Calculated properties

formula, symmetry, functional, volume [Å³ per atom]
Cr8C7P, C2, PBEsol, 8